Simulation summary

formula; system; method; result
antipolar orthorhombic Pbca Hf0.5Zr0.5O2 with a titanium cation fraction of 12.5%; clamped to the polar phase's (111) plane at +2% biaxial strain, in its own lowest orientation, one quasi-random Hf14Zr14Ti4O64 cell; r2SCAN+rVV10; "effective coordination number of O 3.4; mean bond length of O 2.134 Å"
antipolar o-Hf0.5Zr0.5O2 (Pbca) with 6.25% Lu cation substitution compensated by 1.56% vacancies on the O sublattice; clamped to the polar phase's (111) plane at 0% biaxial strain, in its own lowest orientation, one quasi-random Hf15Zr15Lu2O63 cell; r2SCAN+rVV10; "effective coordination number of O 3.4; mean bond length of O 2.142 Å"
(Li, Ga) co-doped layered hexagonal ZnO with 25% Li and 25% Ga on the cation sites, layers held flat; stress-free, one quasi-random Zn24Li12Ga12O48 cell; r2SCAN+rVV10; "effective coordination number of O 4.2; mean bond length of O 1.980 Å"
Ca/Nb-codoped ZrO2 in the antipolar Pbca phase, 3.12 cation% Ca and 6.25 cation% Nb; stress-free, one quasi-random Zr29Nb2CaO64 cell; r2SCAN+rVV10; "effective coordination number of O 3.4; mean bond length of O 2.140 Å"
zincblende Zn0.67Mg0.33O with 4.17% In and 2.08% charge-compensating vacancies on the cation sublattice; stress-free, one quasi-random Zn29Mg16In2O48 cell; r2SCAN+rVV10; "effective coordination number of O 3.9; mean bond length of O 1.970 Å"
antipolar orthorhombic (Pbca) ZrO2 with Ba on 6.25% of the cation sites and W on 6.25% of the cation sites; stress-free, one quasi-random Zr28Ba2W2O64 cell; r2SCAN+rVV10; "effective coordination number of O 3.2; mean bond length of O 2.131 Å"
polar orthorhombic (Pca21) Hf0.5Zr0.5O2 with La on 6.25% of the cation sites and Cl on 3.12% of the anion sites; stress-free, one quasi-random Hf15Zr15La2O62Cl2 cell; r2SCAN+rVV10; "effective coordination number of O 3.3; mean bond length of O 2.147 Å; effective coordination number of Cl 3.3; mean bond length of Cl 2.549 Å"
antipolar o-ZrO2 (Pbca) containing 6.25% Al and 3.12% Si on a cation basis plus compensating V_O on 1.56% of the O sublattice; stress-free, one quasi-random Zr29Al2SiO63 cell; r2SCAN+rVV10; "effective coordination number of O 3.2; mean bond length of O 2.096 Å"
antipolar o-Hf0.5Zr0.5O2 (Pbca) with 6.25% Mg cation substitution compensated by 3.12% vacancies on the O sublattice; clamped to the polar phase's (111) plane at +2% biaxial strain, in its own lowest orientation, one quasi-random Hf15Zr15Mg2O62 cell; r2SCAN+rVV10; "effective coordination number of O 3.4; mean bond length of O 2.142 Å"
antipolar o-Hf0.5Zr0.5O2 (Pbca) with 6.25% Er cation substitution compensated by 1.56% vacancies on the O sublattice; clamped to the polar phase's (111) plane at -2% biaxial strain, in its own lowest orientation, one quasi-random Hf15Zr15Er2O63 cell; r2SCAN+rVV10; "effective coordination number of O 3.4; mean bond length of O 2.128 Å"
Pr-doped monoclinic Hf0.5Zr0.5O2 (P21/c) with Pr on 12.5% of cation sites and charge-compensating vacancies on 3.12% of O sites; stress-free, one quasi-random Hf14Zr14Pr4O62 cell; r2SCAN+rVV10; "effective coordination number of O 3.3; mean bond length of O 2.145 Å"
Ga-doped Pbcn Hf0.75Zr0.25O2 (12.5 cat.% Ga) with compensating O vacancies on 3.12% of O sites; stress-free, one quasi-random Hf21Zr7Ga4O62 cell; r2SCAN+rVV10; "effective coordination number of O 2.9; mean bond length of O 2.060 Å"
antipolar orthorhombic (Pbca) HfO2 with Mg on 6.25% of the cation sites and Ta on 12.5% of the cation sites; stress-free, one quasi-random Hf26Ta4Mg2O64 cell; r2SCAN+rVV10; "effective coordination number of O 3.4; mean bond length of O 2.116 Å"
antipolar orthorhombic (Pbca) Hf0.5Zr0.5O2 with La on 12.5% of the cation sites and compensating vacancies on 3.12% of the O sites; clamped to the polar phase's (001) plane at 0% biaxial strain, in its own lowest orientation, one quasi-random Hf14Zr14La4O62 cell; r2SCAN+rVV10; "effective coordination number of O 3.2; mean bond length of O 2.149 Å"